Calculated properties

crystal	symmetry	case	theory	remark	result
NaLiRaSnS4	I-4	-	HSE06	-	calculated band gap 3.77 eV
HfSn2PtSe8	P2/m	-	HSE06+D3(BJ)	-	calculated smallest direct gap 0.991 eV
K2CdTiO4	I-4	shear strain of +2.25% between the [001] and [110] directions	HSE06	doubtful: it relaxed to a cell whose proportions differ from the given one's by over 8%	electron effective mass 0.65 electron masses
HfTiVTe6	P3m1	(0001) plane strained biaxially by +1.6%, remaining dimensions unchanged	TM	-	density of states within about 0.2 eV of the Fermi level 0.573 states/eV per atom; spin polarisation near the Fermi level 44.59 %; largest spin moment on one atom 1.528 μB
UFe2Si2	I4/mmm	-	r2SCAN	doubtful	volume 14.5 Å³ per atom
In2Sc3GaN6	Pm	-	PET-OMAD-S (machine-learned potential)	-	formation energy -0.98 eV per atom
Ge3Si6C	Imm2	-	PET-OMAD-S (machine-learned potential)	-	bulk modulus 94 GPa
Mg3NiO4	Cmmm	-	LDA	-	magnetic moment 0.00 μB per atom